First-principles data

Compound & Symmetry & Case & Functional & Remark & Result \\
\hline
YPb2 & I41/amd & - & PBEsol & without LO-TO splitting & ω_max(Γ) 122 cm^-1 \\
tetragonal Zr8V & I4/mmm & - & MACE-MPA-0 (machine-learned potential) & - & lowest zone-center optical phonon frequency (negative if imaginary) -48.71 cm^-1 \\
tetragonal Hf5FeZn4 & P4/mmm & - & LDA & - & net magnetic moment μ 0.0 Bohr magnetons per atom \\
monoclinic Cs4Pd2Te3Se & C2/m & Cm configuration, 0% heteroatomic pairs & AM05 & doubtful: it includes the strain energy of another functional's geometry & E − E(Pm ordering) 1.719 meV atom⁻¹ \\